Calculated properties

amorphous SiO2 with 4.1 OH per nm², carrying the product of O-H* + MoOF4 → O-MoOF3* + HF, reaction MoOF3* + H2 → MoHOF2* + HF, 1.45 nm² cell, gas at 10 Pa by transition-state theory on rev-vdW-DF2//r²SCAN+rVV10 (remark: not checked against measurements; one patch of a glass that a learned potential made; the slab has a lower form) → log10 of the net turnover frequency in s⁻¹ at 150 °C, neglecting competing reactions -17.6, log10 of the net turnover frequency in s⁻¹ at 250 °C, neglecting competing reactions -13.8, log10 of the net turnover frequency in s⁻¹ at 350 °C, neglecting competing reactions -11.2, log10 of the net turnover frequency in s⁻¹ at 450 °C, neglecting competing reactions -9.3
TiN(111) ending in a complete oxygen layer at the would-be nitrogen sites, with every third O atom bonded to H, reaction O-H* + MoOCl4 → O-MoOCl3* + HCl, 0.93 nm² supercell, gas pressure 10 Pa by transition-state theory on r²SCAN+rVV10 (remark: this method missed its lab check on sticking probabilities; a lower path may exist; includes a rearrangement of the surface; with estimated vibrations) → log10 of the net turnover frequency in s⁻¹ at 150 °C, neglecting competing reactions 4.2, log10 of the net turnover frequency in s⁻¹ at 250 °C, neglecting competing reactions 4.2, log10 of the net turnover frequency in s⁻¹ at 350 °C, neglecting competing reactions 4.1, log10 of the net turnover frequency in s⁻¹ at 450 °C, neglecting competing reactions 4.1
a-Si3N4 surface bearing 4.3 NH2 groups and 4.3 NH groups per nm², reaction N-H* + Ru(tmm)(CO)3 → N-Ru(CO)3(tmm·H)* (Ru(tmm)(CO)3 = tricarbonyl(trimethylenemethane)ruthenium) at a full inhibitor layer of butanoic acid (bound by nPrCOOH + NH2* → C4H7O2* + NH3; 4.3 per nm²), 1.16 nm² supercell, gas pressure 10 Pa by transition-state theory on rev-vdW-DF2//r²SCAN+rVV10 (remark: not checked against measurements; from a constrained structure, not a true saddle; its edge-sharing tetrahedra may be unusually reactive; one patch of a glass that a learned potential made; the product can fall back, so it assumes a further step that takes 1 s; the slab has a lower form; the true top may be higher; with estimated vibrations) → log10 of the net turnover frequency in s⁻¹ at 150 °C, neglecting competing reactions -36.9, log10 of the net turnover frequency in s⁻¹ at 250 °C, neglecting competing reactions -32.5, log10 of the net turnover frequency in s⁻¹ at 350 °C, neglecting competing reactions -29.4
amorphous HfO2 surface with an OH density of 6.7 nm⁻², reaction [C4H9O3P]H* + Hf(NMe2)4 → [C4H9O3P]Hf(NMe2)3* + HNMe2 (Hf(NMe2)4 = tetrakis(dimethylamido)hafnium) at a full inhibitor layer of butylphosphonic acid (bound by BuPO3H2 + OH* → PC4H10O3* + H2O; 3.3 per nm²), less one molecule per cell,, 1.19 nm² supercell, gas pressure 10 Pa by transition-state theory on rev-vdW-DF2//r²SCAN+rVV10 (remark: not checked against measurements; from a constrained structure, not a true saddle; one patch of a glass that a learned potential made; the top may be a constrained point on the way into the layer; the true top may be higher; with estimated vibrations) → log10 of the net turnover frequency in s⁻¹ at 150 °C, neglecting competing reactions -3.2, log10 of the net turnover frequency in s⁻¹ at 250 °C, neglecting competing reactions -3.8, log10 of the net turnover frequency in s⁻¹ at 350 °C, neglecting competing reactions -4.3
Si0.5Ge0.5(100)-(2×1), with one H on each dimer atom, reaction Ge-H* + SiH2Cl2 → Ge-SiH2Cl* + HCl, 1.22 nm² cell, gas at 10 Pa by transition-state theory on rev-vdW-DF2//r²SCAN+rVV10 (remark: this method missed its lab check on sticking probabilities; one random arrangement of the alloy; with estimated vibrations) → log10 of the net turnover frequency in s⁻¹ at 150 °C, neglecting competing reactions -14.7, log10 of the net turnover frequency in s⁻¹ at 250 °C, neglecting competing reactions -11.8, log10 of the net turnover frequency in s⁻¹ at 350 °C, neglecting competing reactions -9.8, log10 of the net turnover frequency in s⁻¹ at 450 °C, neglecting competing reactions -8.3
amorphous Al2O3 surface with an OH density of 7.2 nm⁻², reaction O-[C2H5]* + MoO2Cl2 → O-MoO2Cl* + [C2H5]Cl at a full inhibitor layer of iodoethane (bound by EtI + H* → C2H5* + HI; 4.5 per nm²), 1.11 nm² supercell, gas pressure 10 Pa by transition-state theory on rev-vdW-DF2//r²SCAN+rVV10 (remark: not checked against measurements; from a constrained structure, not a true saddle; one patch of a glass that a learned potential made; the slab has a lower form; with estimated vibrations) → log10 of the net turnover frequency in s⁻¹ at 250 °C, neglecting competing reactions -7.6, log10 of the net turnover frequency in s⁻¹ at 400 °C, neglecting competing reactions -6.2, log10 of the net turnover frequency in s⁻¹ at 550 °C, neglecting competing reactions -5.2
bare (110) face of tungsten, reaction SiH(NMe2)3 → Si(NMe2)3* + H* (SiH(NMe2)3 = tris(dimethylamino)silane) at a full inhibitor layer of butanethiol (bound by BuSH → C4H9* + S* + ½ H2; 2.7 per nm²), less one molecule per cell,, 1.48 nm² supercell, gas pressure 10 Pa by transition-state theory on rev-vdW-DF2//r²SCAN+rVV10 (remark: not checked against measurements; assumes that the H is carried off; the inhibitors move aside, over an unknown barrier; with estimated vibrations) → log10 of the net turnover frequency in s⁻¹ at 150 °C, neglecting competing reactions 4.3, log10 of the net turnover frequency in s⁻¹ at 250 °C, neglecting competing reactions 4.3, log10 of the net turnover frequency in s⁻¹ at 350 °C, neglecting competing reactions 4.2
bare (0001) face of ruthenium, reaction [C6H17N2Si]* + Hf(NEtMe)4 → NEtMe* + [C6H17N2Si]Hf(NEtMe)3* (Hf(NEtMe)4 = tetrakis(ethylmethylamido)hafnium) at a full inhibitor layer of bis(dimethylamino)dimethylsilane (bound by SiMe2(NMe2)2 → SiC6H17N2* + ½ H2; 1.9 per nm²), 1.57 nm² supercell, gas pressure 10 Pa by transition-state theory on r²SCAN+rVV10 (remark: not checked against measurements; from a constrained structure, not a true saddle; the final products' energy is unknown; with estimated vibrations) → log10 of the net turnover frequency in s⁻¹ at 150 °C, neglecting competing reactions -34.2, log10 of the net turnover frequency in s⁻¹ at 250 °C, neglecting competing reactions -29.0, log10 of the net turnover frequency in s⁻¹ at 350 °C, neglecting competing reactions -25.4